Within DFT (r2SCAN), hexagonal calcium arsenide (CaAs) [P-62m, hexagonal] is found to have a theoretical density of 3.62 g/cc, an E_compound − E_competing phases of -43 meV/atom and an atomisation energy per atom of 3.76 eV atom⁻¹.
CdAs2 [P-3m1] was studied in r2SCAN+D4, where its theoretical density equals 6.71 g/cc, its E_compound − E_competing phases equals 218 meV/atom and its D(E_F) equals 0.34 per eV per atom. Experiment gives CdAs2 (tetragonal, I4122) a density of 5.64 g/cm³.
Within DFT (r2SCAN), Mo3Ir [Pm-3n] is found to have a theoretical density of 13.01 g/cc, an E_compound − E_competing phases of 75 meV/atom, an atomisation energy per atom of 6.10 eV atom⁻¹ and a D(E_F) of 1.10 per eV per atom.
Within DFT (r2SCAN), rock-salt CTh is found to have a theoretical density of 10.49 g/cc, an atomisation energy per atom of 7.18 eV atom⁻¹ and a D(E_F) of 0.387 per eV per atom. As measured, it has a density of 10.7 g/cm³ and a cohesive energy of 1435 kJ/mol (heats of formation).
Within r2SCAN+rVV10, tetragonal aluminum bismuth phosphide (Al2BiP) [I-42d, tetragonal] is found to have a theoretical density of 4.81 g/cc, an E_compound − E_competing phases of 66 meV/atom and an atomisation energy per atom of 3.69 eV atom⁻¹.
Within r2SCAN+rVV10, monoclinic Nb2SbTe3Zn [Pm, monoclinic] is found to have a theoretical density of 7.19 g/cc, an E_compound − E_competing phases of 110 meV/atom, an atomisation energy per atom of 4.04 eV atom⁻¹ and a D(E_F) of 0.33 per eV per atom.
orthorhombic scandium cobalt silicide (Sc3Co2Si3) [Cmcm, orthorhombic] was studied in DFT (r2SCAN), where its theoretical density equals 4.49 g/cc, its E_compound − E_competing phases equals 5 meV/atom, its atomisation energy per atom equals 5.25 eV atom⁻¹ and its D(E_F) equals 0.40 per eV per atom.
tetragonal bismuth thorium telluride (BiThTe) [P4/nmm, tetragonal] was studied in r2SCAN+rVV10, where its theoretical density equals 10.13 g/cc, its E_compound − E_competing phases equals -32 meV/atom, its atomisation energy per atom equals 4.89 eV atom⁻¹ and its D(E_F) equals 0.48 per eV per atom.